Simulation summary

outward diffusion of C at the Ru(10-11) surface, 1.5 C atoms/nm², from its most stable site up to 2.15 Å deep to that on the surface by RPBE + harmonic transition-state theory on rescaled rev-vdW-DF2 geometries and vibrations (remark: the same calculation in rev-vdW-DF2 missed its lab check) => decimal logarithm of the rate constant k in reciprocal seconds at 200 °C 12.9, decimal logarithm of the rate constant k in reciprocal seconds at 300 °C 13.0, decimal logarithm of the rate constant k in reciprocal seconds at 400 °C 13.0
elementary step *CH3CH2OH → *CH3CHOH + *H on Ir(111) in the presence of 1.9 adsorbed MeCp per nm², 1.61 nm² cell by harmonic transition-state theory on rev-vdW-DF2 (remark: this method missed its lab check on clean surfaces' barriers; any barrier to entering the layer is left out) => log10 of the reactive sticking probability at 300 °C, assuming no blocking by the layer -3.2
Hf(NMe2)4 adsorbed on Ge(110), with one H on each top Ge atom, coverage 0.74 per nm², intact by ωB97M-V//r²SCAN+rVV10 (remark: not checked against measurements) => adsorption energy (negative if bound) -0.68 eV
single aluminum adatom at an A-type step, with its square microfacet, on Ni(111) by transition-state theory on RPBE (remark: the same calculation in r2SCAN+rVV10 missed its lab check on barriers) => rate constant k(25 °C) per path for hops along the step's lower edge 3.4e+06 s⁻¹, rate constant k(100 °C) per path for hops along the step's lower edge 6e+07 s⁻¹, rate constant k(250 °C) per path for hops along the step's lower edge 1.6e+09 s⁻¹, rate constant k(400 °C) per path for hops along the step's lower edge 9.8e+09 s⁻¹
amorphous ternary oxide containing indium and zinc in a mole ratio of 1 to 2, Zn atom (bonded to 4 O; 2.55 Å from the defect) at an O vacancy holding two H (charge 0; as two H on metals; the missing O was bonded to 2 In and 2 Zn; nearest metals Zn at 1.9 Å, In at 2.4 Å, Zn at 2.6 Å, In at 2.8 Å and Zn at 3.0 Å) by r2SCAN (remark: not checked against measurements; a learned potential made the glass; with the core hole its sign may differ) => initial-state Zn 1s binding energy relative to the average for zinc in the defect-free film 0.02 eV, initial-state Zn 1s core-level shift (CLS) from the same atom's binding energy in the pristine structure 0.02 eV
α-Al2O3 (R-3c, No. 167), magnesium-carbon pair (Mg_Al–C_Al), charge +2, spin 1, about C1 symmetry, nucleus: O with 2 Al at 1.85 to 1.90 Å and 1 Mg at 1.97 Å, with the most spin by PBEsol on HSE06 geometries => a_iso(¹⁷O) -13.1 MHz, anisotropic part b of the ¹⁷O hyperfine interaction (A∥ = a_iso + 2b) -46.5 MHz, ¹⁷O quadrupolar coupling constant CQ -9.49 MHz, spin density integrated over the atom's Voronoi cell 0.636 electrons
reaction 1/2 [Cu(Me-amd)]2(g) → Cu(s) + 1/2 HMe-amd(g) + 1/2 CH3CHNCH3(g) + 1/2 HCN(g), HMe-amd: N,N'-dimethylacetamidine, Me-amd: N,N'-dimethylacetamidinate by ωB97M(2) with measured sublimation enthalpies (remark: the same calculation in ωB97M-V missed its lab check) => ΔHr at 298 K 0.53 eV
4H-SiC (P63mc), B on C's site next to Ge on Si's site, in its lowest form at each charge by DD-r²SCAN (remark: not checked against measurements) => relaxation volume (charge state -1, electron reservoir at the VBM) 8.1 Å^3, relaxation volume for q = -1, EF at the CBM 7.6 Å^3, change in formation energy per unit tensile biaxial strain in the (001) plane for charge state -1 with the Fermi level at the valence band maximum -180 meV/%, strain derivative of the defect formation energy for uniaxial stress along [100] (tensile strain positive), charge state -1, EF at the VBM, minimum over defect orientations -75 meV/%, max ∂E_form/∂ε for [100] uniaxial stress, tension positive, maximum taken over orientations, charge state q = -1, εF = VBM -70 meV/%
interstitial H in amorphous In-Si oxide (In:Si = 5:1), mean over sites, Fermi level at the conduction band minimum, against ½H2 by HSE06 (relaxed in HSE06) (remark: a learned potential made the glass; not checked against measurements) => ΔEf (charge +1) -0.96 eV, formation energy E_f of the -1 charge state (-1 state restricted to the hydride) 1.15 eV
substitutional N on the O site near the interface of Al2O3 on GaN(0001), 4.7 Å into the amorphous Al2O3 from interface 1, the Ga face, (0001), of GaN against Al2O3, at a site bonded to 3 Al, Fermi level at the VBM of GaN, against N2 molecules and O2 molecules by r2SCAN (remark: one site in one model; not checked against measurements) => ΔEf, charge state +1 5.79 eV, ΔEf, charge state 0 5.26 eV, ΔEf, charge state -1 5.83 eV
HfN (Fm-3m, No. 225), freestanding 1.8-nm-thick (100)-oriented thin film, 8 atomic layers, 300 K, current along [011] by PBEsol + non-self-consistent spin-orbit coupling on rescaled r²SCAN geometries (remark: not checked against measurements) => ballistic conductance per unit width at E − EF = -0.2 eV 22.3 G₀/nm, ballistic conductance per unit width at E − EF = -0.1 eV 22.3 G₀/nm, ballistic conductance per unit width at E − EF = +0.1 eV 22.4 G₀/nm, ballistic conductance per unit width at E − EF = +0.2 eV 22.9 G₀/nm
elementary step Al(CH3)2(Cp)* -> Al(CH3)2* + (Cp)* on the Al/Ru-terminated RuAl(110) slab by harmonic transition-state theory on optB88-vdW//rev-vdW-DF2 (remark: the same calculation in rev-vdW-DF2 missed its lab check on barriers; further bonds break past the saddle) => log10 of the reverse rate coefficient in s⁻¹ per surface site at 300 °C, for unit coverages of the reacting species 7.4, log10 of the reactive sticking coefficient at 300 °C 0.0
Si dangling bond (backed by two N and one O) with an added CH3 near the Si4O5N2/Si(001) interface, 1.9 Å into the amorphous Si4O5N2 from interface 1 by HSE06 (remark: one site in one model; the site was built around H, so may be tight; a lower structure may be missing; not checked against measurements) => binding energy with respect to a gas-phase CH3 radical, positive when bound, with charge q = 0 before and after 3.63 eV, binding energy of CH3 (positive for bound) referenced to the free CH3 radical, EF at the valence-band maximum of Si 2.50 eV, binding energy of CH3 relative to the free radical (positive = bound), Fermi energy at the Si gap centre 3.06 eV, binding energy (positive if bound) relative to a free CH3 radical, Fermi level at the CBM of Si 3.63 eV
amorphous-phase GeSe2, one CH4 molecule, at one cell's lowest site, centred 1.9 Å from the nearest atom of the undisturbed glass, closest contact H to Se 2.99 Å, at rest by r²SCAN+rVV10 (remark: a learned potential made the glass; counted from a lower form of the glass) => rigid-host harmonic frequency ω of guest mode 13 (in descending order of frequency) 120 cm^-1, rigid-host harmonic frequency ω of guest mode 14 (in descending order of frequency) 100 cm^-1, rigid-host harmonic frequency ω of guest mode 15 (in descending order of frequency) 90 cm^-1
rhombohedral AlLaO3, silicon-hafnium pair (Si_Al–Hf_Al), charge +2 by r2SCAN (remark: such values missed their lab check) => initial-state O 1s core-level shift ΔEB with respect to the perfect crystal for the atom at 0.2 Å from the defect centre 1.03 eV, O 1s core-electron binding energy shift ΔCEBE referenced to defect-free bulk (initial-state model, mean of 2 atoms at a distance of 2.5 Å from the defect centre) 0.59 eV, initial-state ΔEB(O 1s) w.r.t. perfect crystal (avg. of 2 atoms at r = 2.7 Å from defect center, lower-valued of 2 site types at this r) 0.56 eV, oxygen 1s initial-state chemical shift in binding energy, referenced to the perfect lattice and averaged over the 2 atoms in the higher-valued of 2 distinct sets lying 2.7 Å from the centre of the defect 0.62 eV, O 1s core-electron binding energy shift ΔCEBE referenced to defect-free bulk (initial-state model, mean of 2 atoms at a distance of 2.9 Å from the defect centre) 0.64 eV, initial-state O 1s core-level shift ΔEB with respect to the perfect crystal for the atom at 3.7 Å from the defect centre 0.64 eV
H2* dissociation to 2 H* on RhAl(110) (Al/Rh termination, 6.9 Cl/nm² precoverage), 1.01 nm² cell by harmonic transition-state theory on rev-vdW-DF2 (remark: this method missed its lab check on clean surfaces' barriers) => log10 k_fwd (s⁻¹) at 200 °C 12.9, log10 k_fwd (s⁻¹) at 300 °C 13.0, log10 k_fwd (s⁻¹) at 400 °C 13.0, log10 of the reverse rate coefficient in s⁻¹ per surface site at 300 °C, for unit coverages of the reacting species 10.7
ferroelectric orthorhombic HfO2, substitutional sulfur impurity at the oxygen site (S_O), on the 4a site with 3 Hf + 1 O neighbours at a mean 2.21 Å by DD-RSH-CAM (remark: this charge state isn't settled) => S–O nearest-neighbour bond length for charge +6 1.53 Å, distance of the S atom from the lattice site, charge +6 1.43 Å
otherwise H-terminated Si(110), reaction SiHCl3(g) → SiHCl2* + Cl* (dissociative adsorption) at two top atoms that face each other across a trough (bare Si and bare Si), 1.25 nm² cell by RPBE//r²SCAN+rVV10 (remark: r2SCAN+rVV10 missed its lab check on barriers) => ΔE‡ (from the adsorbed state) 0.47 eV, transition state energy with respect to the isolated reactants 0.63 eV, activation energy of the reverse reaction 1.94 eV, overall activation energy, largest rise from any state to a later one 0.63 eV
interstitial N at the metastable form of the coincidence interface of Si-terminated NiSi2(111) with N-terminated TiN(111), one solute atom per 0.88 nm², matched at 7:12 surface cells, rotated by 10.9°, TiN strained by -2.8% and -2.8% by RPBE (remark: the same calculation in r2SCAN missed its lab check; an idealized interface, with no sites tried inside the TiN; the clean interface may be only metastable; the fracture surfaces are metastable; the conductor would break within itself first) => Rice-Wang change in work of separation per solute atom, solute on the NiSi2 fracture surface (negative if embrittling) -0.43 eV
bare AlN(10-10) surface, surface Al atom (bonded to 3 N, and to N of the adsorbate; 0.1 Å below the adsorbate-free surface's top heavy atom; one of 2 alike) beside intact adsorbed N2H4, coverage 1.08 per nm² by PBEsol ΔSCF on r²SCAN+rVV10 geometries (remark: its lab check passed, but had no case like this) => aluminum 2p3/2 core-electron binding energy shift (ΔCEBE) from the same level in the substrate 0.46 eV
gaseous TaO2(OH), name: hydroxodioxotantalum by binary-encounter-Bethe (BEB) theory on G0W0 levels//ωB97X-D3(BJ) (remark: not checked against measurements) => Maxwellian electron-impact ionization rate coefficient at Te = 2 eV 1.9e-16 m³/s, Maxwellian electron-impact ionization rate coefficient at Te = 3 eV 1.8e-15 m³/s, Maxwellian electron-impact ionization rate coefficient at Te = 5 eV 1.2e-14 m³/s, Maxwellian electron-impact ionization rate coefficient at Te = 10 eV 6.6e-14 m³/s
a-InGaZnO4 at a low density of 5.24 g/cm³, O atom (neighbours Ga at 1.96 Å (which has 5 O), In at 2.08 Å (5 O), In at 2.14 Å (4 O); 3.33 Å from the defect) at an O vacancy holding one H (charge 0; as H on metal; the missing O was bonded to 2 In and 1 Ga; nearest metals Ga at 2.0 Å, In at 2.3 Å, In at 2.9 Å, Ga at 3.0 Å and In at 3.5 Å) by LAK on r²SCAN geometries (remark: not checked against measurements; a learned potential made the glass; it may ionize in a larger cell; this form is never the stable one in HSE06) => isotropic hyperfine interaction constant of the ¹⁷O nucleus -50.5 MHz, smallest-magnitude principal value of the ¹⁷O hyperfine tensor -39.6 MHz, ¹⁷O hyperfine principal value (intermediate in magnitude) -40.2 MHz, ¹⁷O HFC tensor principal value of greatest magnitude -71.9 MHz
α-GaN, molybdenum interstitial migration, path: the lowest for long-range travel within one plane, charge +3 by r2SCAN (remark: a change of spin could lower the barrier; not checked against measurements) => diffusion barrier 1.82 eV, ΔVm (> 0 if the migration barrier rises under compression) 3.6 Å^3
a 6-atom Mg cluster on Al(111), lowest heaped or upright form by r²SCAN+rVV10 => d_min(Mg-Mg) in the cluster 2.94 Å, shortest distance to a surface Al atom 2.78 Å, net spin magnetisation of the cluster by Hirshfeld partitioning 0.0 Bohr magnetons, cluster–support adhesion energy, E_adh (gas-phase cluster fixed in the adsorbed geometry as reference, positive for binding) 6.91 eV
atomic O adsorbed on Mo(321) precovered with 2.4 (Cp) per nm², 1.67 nm² cell by rev-vdW-DF2 (remark: this method missed its lab check on clean surfaces; the layer has a lower arrangement that the search missed) => formation energy w.r.t. H2O(g) + H2(g) -1.74 eV
beta-Ga2O3 (C2/m, No. 12), iron-beryllium pair (Fe_Ga–Be_Ga), charge -1, spin 5/2, on the Ga site with 4 O at a mean 1.84 Å and the Ga site with 6 O at a mean 2.00 Å, about C1 symmetry, nucleus: O with 3 Ga at 1.86 to 2.08 Å and 1 Fe at 2.07 Å, 2.07 Å from the atom with the most spin by HSE06 => smallest-magnitude principal value of the ¹⁷O hyperfine tensor -6.95 MHz, intermediate-magnitude principal value of the ¹⁷O hyperfine tensor -7.15 MHz, oxygen-17 hyperfine interaction tensor eigenvalue farthest from zero -15.4 MHz, core correction A1c to the ¹⁷O Fermi-contact hyperfine coupling 2.09 MHz
gaseous AlH(OSiH3), name: hydrido(siloxo)aluminium by G0W0@ωB97X-D3(BJ)//ωB97X-D3(BJ) (remark: not checked against measurements) => IE of occupied level 7, numbered from the top with degenerate levels merged 18.6 eV, IE of occupied level 8, numbered from the top with degenerate levels merged 30.1 eV
B_Si associated with H near the HfO2/SiO2/Si0.75Ge0.25(001) interface, Si0.75Ge0.25 strained to Si, 7.3 Å into the Si0.75Ge0.25 from interface 1, the upper (001) face of Si0.75Ge0.25 against SiO2 by HSE06 (remark: one site in one model; not checked against measurements) => H dissociation energy to an interstitial site 6.6 Å into Si0.75Ge0.25, EF at EV of Si0.75Ge0.25 (positive if bound) 0.86 eV, energy gained by moving H from an interstitial site 6.6 Å into Si0.75Ge0.25 to the bound site, EF at the gap centre of Si0.75Ge0.25 0.86 eV, dissociation energy to interstitial H 6.6 Å inside the Si0.75Ge0.25, Fermi level at the bottom of the Si0.75Ge0.25 conduction band 0.03 eV
clean, distorted cubic TaN(100) surface, C atom (bonded to 2 H and 2 C; 3.0 Å above the adsorbate-free surface's top heavy atom) of intact adsorbed BuSH, coverage 0.65 per nm² by r²SCAN+rVV10 (remark: the thin slab distorts; the surface is metastable, as it has a lower form) => interatomic distance between bonded C and H atoms 1.10 Å, internuclear distance of the carbon-carbon bond 1.52 Å
H3PO4-mediated Zr–O bond scission in the ZrO2 model cluster Zr(OH)3-OZr(OH)3 in water, 1 further explicit water, etchant at 1 mol/L, a path on which the metal first binds the new group by ωB97M-V/SMD//B3LYP-D4 (remark: this method missed its lab check; the change with temperature is unreliable; the metal has fewer neighbors than in many solids, so may react far more easily than its film; the metal may hold too few waters; ωB97M-V's barriers on metals are below measured ones; forms with a further bridge, which can be much lower, were left out) => free energy of activation ΔG_act (80 °C, max. rise from reactants or any prior minimum, even off-path) 61.2 kJ mol⁻¹, log10 of the reaction rate per bond in 1/s from the Eyring equation at 80 °C with 1 M etchant 3.8, free energy of activation ΔG_act (160 °C, max. rise from reactants or any prior minimum, even off-path) 65.1 kJ mol⁻¹, log10 of the reaction rate per bond in 1/s from the Eyring equation at 160 °C with 1 M etchant 5.1
aqueous-phase attack of the HF2⁻ ion that cleaves the Si–N bond of Si(NH2)2(OH)-NHSiH3 (a cluster representing silicon nitride), no further explicit waters, etchant at 1 mol/L, associative path by DLPNO-CCSD(T)/CBS//B3LYP-D4 plus ωB97M-V/SMD solvation (remark: this method missed its lab check; in ωB97M-V/SMD it lies below a neighboring minimum, so is no barrier from that side; with so few waters the separated reactants lie too high, so the etchant seems too reactive) => ΔG‡ for Si-N bond cleavage via TS3 measured from the separated reactants at 25 °C 15.9 kJ mol⁻¹
polar orthorhombic (Pca21) Hf0.5Zr0.5O2 with Ga on 3.12% of the cation sites and P on 3.12% of the cation sites, stress-free, one quasi-random Hf15Zr15GaPO64 cell, lowest unconstrained path found for polarization reversal in 32 formula units by r²SCAN+rVV10 => saddle-point volume per cation site 33.45 Å^3, computed VBM–CBM gap (at the transition state) 4.3 eV